Computed values

| Formula | Symmetry | Method | Remark | Mixing energy relative to AgAlSe2 and AgGaSe2 in the P3m1 structure [meV atom⁻¹] |
|---|---|---|---|---|
| Ag3AlGa2Se6 | P31m | DFT-HSE06 | doubtful: the cell and its end members may not have kept one structure | 0.581 |